Compound & Symmetry & Case & Theory & Remark & Result & measured \\
\hline
Al5N2As3 & R3m, No. 160 & - & HSEsol & - & atomic volume 17 Å3/atom & - \\
BaMg4Ga2Si & P4/mmm, No. 123 & - & PET-MAD-S 1.6 (machine-learned potential) & - & atomic volume 24 Å3/atom & - \\
CdSc2Ag & P4/mmm, No. 123 & lattice parameters set to CdY2Ag values & SG4 & without LO-TO splitting & maximum zone-center phonon frequency (no LO-TO splitting) 152 cm^-1 & - \\
Mg2ScWO6 & R3 & - & r2SCAN & - & ΔH_f -2.9 eV/atom & - \\
Nb3W2Mo & P2/m, No. 10 & uniaxial strain ∥ [001]: +0.75% & PET-OMat-S (machine-learned potential) & - & energy relative to the unstrained structure 0.535 meV atom⁻¹; uniaxial stress (+ tensile, − compressive) 1.280 GPa & - \\
Ba2PbV6O18 & C222, No. 21 & - & MACE-MPA-0 (machine-learned potential) & - & elastic Debye temperature θ_D 277.1 K & - \\
Ni2AuIn & P4/mmm, No. 123 & lattice parameters set to Pd2AuIn values & PBEsol & - & magnetic moment 0.0 μB/atom & - \\
reidite (ZrSiO4) & I41/a, No. 88 & - & HSE06 & doubtful: it includes the strain energy of another functional's geometry & ΔH_f -3.3 eV/atom & ZrSiO4 (phase not stated): formation enthalpy -2036 kJ/mol, or -3.517 eV/atom (298 K) \\
MnZnTe2 & P-4m2 & - & B1WC & - & magnetic moment 0.0 μB/atom & - \\
Fe4Co5 & I4/mmm, No. 139 & lattice parameters set to Fe4Pd5 values & r2SCAN & - & lowest optical-branch frequency at the BZ center (negative for an imaginary mode) -50.09 cm^-1 & - \\
MgAsO3 & R-3, No. 148 & - & r2SCAN+D4 & - & m_e* 0.69 mₑ & - \\
V2CrMo2 & I4mm, No. 107 & - & BEEF-vdW & - & DOS near E_F (about ±0.4 eV) 0.739 states/eV per atom; energy relative to the composition-weighted average of V2Cr3 and V2Mo3 in their I4/mmm forms 25.45 meV atom⁻¹ & - \\
BaSrBr2I2 & Imma & - & r2SCAN & - & direction-averaged hole mass m_h (harmonic mean) 1.114 mₑ; highest phonon frequency at q = 0 for the cell used in the calculation 146.5 cm^-1 & - \\
chalcopyrite CuInSe2 & I-42d, No. 122 & uniaxial strain ∥ [110]: -1.6% & r2SCAN0 & - & calculated band gap 1.6 eV & unstrained CuInSe2 (chalcopyrite, I-42d): band gap 1.0 eV (298 K) \\
Cr3Ge & Pm-3n & -4.5% biaxial strain in the (111) plane, other dimensions held & HSE06 & without LO-TO splitting & maximum zone-center phonon frequency (no LO-TO splitting) 406 cm^-1 & - \\
Rh3CuAl4 & P4/mmm, No. 123 & - & SevenNet-0 (machine-learned potential) & without LO-TO splitting & maximum zone-center phonon frequency (no LO-TO splitting) 356 cm^-1 & - \\
ScSbO4 & Cmmm & - & GW (G0W0 from r2SCAN) & - & calculated minimum direct energy gap 3.775 eV & - \\
chalcopyrite ZnSnAs2 & I-42d & - & r2SCAN & - & ΔH_f -0.3 eV/atom & formation enthalpy -58.6 kJ/mol \\
Sn6STe5 & P-3m1, No. 164 & -4.5% biaxial strain parallel to (10-10), zero out-of-plane strain & r2SCAN & without LO-TO splitting & maximum zone-center phonon frequency (no LO-TO splitting) 208 cm^-1 & - \\
LiZn2GaO4 & I-42m & - & PBEsol & - & m_e* 0.27 mₑ & - \\
ScAl3N4 & R3m, No. 160 & (0001) in-plane biaxial strain of -0.75% & vdW-DF & - & calculated minimum direct energy gap 3.292 eV & - \\
KHf2N3 & P-3m1, No. 164 & - & r2SCAN & - & atomic volume 14 Å3/atom & - \\
BiSbSeTe2 & C2/m, No. 12 & - & r2SCAN+D3(BJ) & - & unit cell dimension a 20.59 Å; length of lattice vector b 4.249 Å; c-axis lattice parameter 7.375 Å; volumetric mass density 6.896 g/cm³; mean nearest-neighbour distance 2.965 Å; β (conventional cell) 96.90 deg & - \\
Sr2SnF8 & C2/m & - & RS-DDH & - & calculated minimum direct energy gap 9.950 eV & - \\
RbOsF6 & R-3m, No. 166 & - & MACE-MPA-0 (machine-learned potential) & without LO-TO splitting & maximum zone-center phonon frequency (no LO-TO splitting) 635 cm^-1 & - \\
half-Heusler NbIrGe & F-43m, No. 216 & - & PET-OMAD-S (machine-learned potential) & - & longitudinal acoustic velocity (polycrystalline average) 4.967 km/s; polycrystalline transverse sound velocity 2.204 km/s; elastic Debye temperature θ_D 284.1 K & - \\
CdGa2O4 & P-42m, No. 111 & (001) in-plane biaxial strain of -1.2% & r2SCAN+D4 & without LO-TO splitting & maximum zone-center phonon frequency (no LO-TO splitting) 695 cm^-1 & - \\
K3AuC4N4 & R3c, No. 161 & - & r2SCAN+SOC & - & atomic volume 20 Å3/atom & - \\
CaZnGa3 & I-4m2, No. 119 & - & PBEsol & - & lowest optical-branch frequency at the BZ center (negative for an imaginary mode) 60.88 cm^-1 & - \\
Sn2Ge4Se2Te3S & Cm, No. 8 & - & r2SCAN & doubtful: the cell and its end members may not have kept one structure & energy relative to the composition-weighted average of SnGe2SeTe2 and SnGe2SeS2 in their P3m1 forms 14.63 meV atom⁻¹ & - \\
LaGa2 & I41/amd, No. 141 & - & HSE06 & - & calculated band gap 0.0 eV & LaGa2 (P6/mmm): band gap 0 eV (a metal, no gap) \\
RuRh2Ga3 & P4/mmm, No. 123 & - & PET-OMat-S (machine-learned potential) & - & Voigt–Reuss–Hill shear modulus 78.39 GPa; isotropic Young's modulus in the Voigt–Reuss–Hill (VRH) scheme 205.9 GPa; stiffness matrix element C11 300.2 GPa; stiffness matrix element C12 126.5 GPa; stiffness matrix element C13 123.2 GPa; stiffness matrix element C33 305.6 GPa & - \\